DFT results

- CH/Bi2Se3 heterobilayer: r2SCAN+rVV10 with HSE06 band edges (remark: unreliable, as it has next to no gap; this method failed a lab check: barrier for holes) VBO (Bi2Se3 − CH) -0.704 eV
- tetragonal Pb2ZrTiO6 (110) [perovskite (100)] with a tetragonal Ca2ZnN2 (001) overlayer: r2SCAN+rVV10 W_sep 1.51 J/m^2, minimum distance across the interface d_min 1.96 angstrom, interface dipole potential step ΔV -2.51 eV
- double-layer TiNbSe4: r2SCAN+rVV10 (remark: this method failed a lab check: work of separation) work of separation W_sep 0.352 J/m^2
- cubic GaSb (110) with a cubic Y2Ti2O7 (110) overlayer: r2SCAN+rVV10 minimum distance across the interface d_min 1.95 angstrom
- cubic Si (111) with a rhombohedral SnSb2Te4 (0001) overlayer: r2SCAN+rVV10 minimum distance across the interface d_min 2.68 angstrom
- ZrSi2 on GaAs (001): DFT-r2SCAN energy per unit interface area 0.263 J/m^2
- Al0.4375Ga0.5625As/Al0.1875Ga0.8125As0.5625Sb0.4375 on GaAs(001): HSE06 + SOC CBO (Al0.1875Ga0.8125As0.5625Sb0.4375 − Al0.4375Ga0.5625As) -0.0604 eV, VBO (Al0.4375Ga0.5625As − Al0.1875Ga0.8125As0.5625Sb0.4375) -0.765 eV, computed band gap Eg of Al0.4375Ga0.5625As 1.92 eV, computed band gap Eg of Al0.1875Ga0.8125As0.5625Sb0.4375 1.09 eV
- junction between Na0.5Ag0.5TaO3 and Sr0.5Ca0.5Sn0.25Ti0.75O3, pseudomorphic on K0.5Ag0.5TaO3(001): a dielectric-dependent hybrid + SOC (remark: this method failed a lab check: barrier for electrons) CBO (Sr0.5Ca0.5Sn0.25Ti0.75O3 − Na0.5Ag0.5TaO3) -0.104 eV
- monolayer ZrNCl on a Rh (111) electrode: r2SCAN+rVV10 with HSE06 band edges (remark: this method failed a lab check: a barrier's change between two contacts, against spectra) electron Schottky barrier 0.190 eV, hole Schottky barrier 2.69 eV
- SrBi2Nb2O9 [Cmc21]: DFT-r2SCAN minimal coincident interface area (MCIA) with GaN(0001) at 2% tolerance 70 Å², in-plane strain for the best simple epitaxial match to (0001)-oriented GaN 13.9 %
- trigonal CaMg2Sb2 (0001) with a cubic Mo (111) overlayer: r2SCAN+rVV10 minimum distance across the interface d_min 2.71 angstrom, interface dipole potential step ΔV 1.10 eV
- cubic ZnS (100) with a cubic Pb (100) overlayer: r2SCAN+rVV10 minimum distance across the interface d_min 2.81 angstrom, interface dipole potential step ΔV -0.859 eV